DFT (PBEsol) run on ReRh2 in Cmcm, biaxial ε_∥ = -2%, (010) plane finished: lowest optical phonon at the zone centre (negative if imaginary) = 101.5 cm⁻¹